trisilylamine adsorbed on a free monolayer of WS2, coverage 0.72 per nm², intact by r2SCAN+rVV10 → nearest nonbonded approach of adsorbate Si to surface S 3.92 Å